Computed values

At the r2SCAN level, hcp lead(10$\bar{1}$0) surface (12.0 Å thin film) (remark: doubtful) shows a work function of 3.78 eV. When Pb (Fm-3m) is measured, the work function is 4.2 eV.
At the WC level, bcc mercury(001) surface (3.8 Å thin film) shows a surface energy of 0.29 J/m².
At the LDA level, In2GaAlSb3As (Pmm2) shows a bulk modulus of 53 GPa.
At the PET-MAD-S 1.6+D3(BJ) (machine-learned potential) level, rock-salt sodium bromide(110) surface (6.3 Å thin film) shows a surface energy of 0.44 J/m². In experiments on NaBr (Fm-3m), the surface energy is 0.178 J/m² ((001) face, extrapolated to 0 K, cleavage or contact angle).
At the PBEsol level, a Zn atom occupying a Pt lattice site (site 2 of 2) in orthorhombic TaPt$_3$ (No. 59) (Zn doping level: 16.7%) shows a density of states within about 0.4 eV of the Fermi level of 0.450 states/eV per atom.
According to PBEsol, rhombohedral LiYS$_2$(11$\bar{2}$0) surface (No. 166) (7.7 Å thin film) has a mean distance to the nearest neighbour of 2.483 Å, a distance between the film's outermost nuclei of 5.903 Å and a shortest distance between two atoms of 2.409 Å.
According to SevenNet-0 (machine-learned potential), chalcopyrite magnesium silicon arsenide has an elastic constant C44 of 23.47 GPa, a Poisson's ratio (Hill average) of 0.348, a longitudinal speed of sound in a polycrystal of 4.937 km/s, a transverse speed of sound in a polycrystal of 2.381 km/s and an elastic Debye temperature of 275.7 K.
At the PBE level, rhombohedral CdHgTe$_2$(11$\bar{2}$0) surface (No. 160) (7.1 Å thin film) shows a calculated band gap of 0.99 eV.
At the r2SCAN level, a Bi atom occupying a Sn lattice site in rock-salt tin monoselenide (Bi doping level: 25%) shows a lattice constant a of 6.057 Å, a mean distance from the doped site to its 6 nearest neighbours of 3.028 Å and a change in volume per atom of 1.926 %.
At the PBE level, Pb3Ge2Si (P3m1) shows a lattice constant a of 4.516 Å, a lattice constant c of 11.08 Å, a density of 6.745 g/cm³, a mean distance to the nearest neighbour of 2.755 Å and a shortest distance between two atoms of 2.726 Å.
At the PBEsol level, a Cd atom occupying a Li lattice site (next to 6 Ag, 2 Li and 4 Sn) in orthorhombic Li$_3$Ag$_3$Sn$_2$ (No. 47) (site fraction 1/12) shows a density of states within about 0.4 eV of the Fermi level of 0.301 states/eV per atom.
At the PBEsol level, tetragonal WV$_2$MoO$_{10}$ (No. 81) shows a volume of 13.7 Å³ per atom.